Compound & System & Theory & Remark & A$_{iso}$(¹¹⁵In) [MHz] & Smallest-magnitude eigenvalue of the In-115 hyperfine matrix [MHz] & Principal ¹¹⁵In hyperfine coupling constant of intermediate magnitude [MHz] & ¹¹⁵In hyperfine coupling tensor principal component (largest in magnitude) [MHz] \\
\hline
a-In–Ga–Zn–O with cation ratio In:Ga:Zn = 2:3:1 & In atom (neighbours O at 2.11, 2.22, 2.27 and 2.42 Å; nearest metal Zn at 3.22 Å; 2.07 Å from the defect) with the most spin in its sphere at an O vacancy holding one H (charge 0; as H on metal; the missing O was bonded to 1 In, 1 Ga and 1 Zn; nearest metals Ga at 1.9 Å, Zn at 2.0 Å, In at 2.1 Å, In at 3.2 Å and In at 3.2 Å) & LAK on r2SCAN geometries & not checked against measurements; a learned potential made the glass; it may ionize in a larger cell; the isotropic part lacks core polarization; this form is never the stable one in HSE06 & 8297 & 8214 & 8217 & 8460 \\
a-InGaZnO$_4$ (low density, 4.75 g/cc) & In atom (neighbours O at 2.10, 2.11, 2.28, 2.29 and 2.32 Å; H at 1.90 Å; nearest metal In at 3.00 Å; 1.9 Å from the defect) at an O vacancy holding one H (charge 0; as H on metal; the missing O was bonded to 2 In and 1 Zn; nearest metals In at 1.6 Å, Zn at 2.4 Å, In at 2.4 Å, Ga at 3.0 Å and In at 3.7 Å) & HSE06 on r2SCAN geometries & not checked against measurements; a learned potential made the glass; it may ionize in a larger cell; this method's Ga and In couplings were 30 to 70% too small in two measured radicals; the isotropic part lacks core polarization; this form is never the stable one in HSE06 & 747 & 720 & 722 & 798 \\